{"formula": "Y6IrO12", "sg": "R-3", "xc": "HSE06", "theoretical least direct gap [eV]": 2.21}